At the r2SCAN+rVV10 level, SeS (Fddd) shows an average net Bader charge per Se atom of 0.24 e and an average net Bader charge per S atom of -0.24 e. At the r²SCAN level, BaAsTeO₆ (P312) shows a local magnetic moment on Te of 0.10 μ_B and a local magnetic moment on O of 0.08 μ_B. According to r²SCAN, MgGa2O4 (Cm) has an incompressibility of 192 GPa. Measurements on MgGa2O4 (spinel, Fd-3m) find a bulk modulus of 192 GPa (single crystal, 298 K, derived from measured elastic stiffnesses). According to r²SCAN, ZrRuGa5 (P4/mmm) has a reflectivity at 450 nm of 45 %, a reflectivity at 550 nm of 45 %, a reflectivity at 633 nm of 51 % and a reflectivity at 650 nm of 51 %. According to r2SCAN + spin-orbit coupling, Ca₃Mg₂Ni₂As₄ (calcium magnesium nickel arsenide) (P-3m1) has a Ni orbital moment for magnetization along the c axis of 0.031 μ_B and an orbital moment per Ni atom (M ∥ a) of 0.043 μ_B. According to r2SCAN+U, KNa₂TiF₆ (potassium sodium titanium fluoride) (P1) has a total magnetic moment per atom of 0.10 Bohr magnetons per atom. According to r²SCAN, CuMn₅Se₈ (copper manganese selenide) (F-43m) has a copper 3d density of states at the Fermi energy per eV per copper atom of 0.21, a manganese 3d density of states at the Fermi energy per eV per manganese atom of 0.26 and a selenium 4p density of states at the Fermi energy per eV per selenium atom of 0.44. At the r²SCAN level, La₄CuAl₃ intermetallic (P4/mmm) shows a total magnetic moment per atom of 0.00 Bohr magnetons per atom. At the HSE level, TiO₅Se (Pnma) shows a theoretical energy band gap of 3.85 eV. At the HSE level, Mn₂ZrF₈ (manganese zirconium fluoride) (C2/m) shows a maximum absolute local magnetic moment on Mn (atomic-sphere integration) of 4.26 μ_B. According to r²SCAN, Mn₃Pt₁₂Al intermetallic (P4/mmm) has an average net Bader charge per Mn atom of 1.12 e, an average net Bader charge per Pt atom of -0.46 e and an average net Bader charge per Al atom of 2.19 e. At the r²SCAN level, Y₁₁Au₄In₉ intermetallic (Cmmm) shows a DOS at the Fermi level (SOC included) of 0.50 per eV per atom.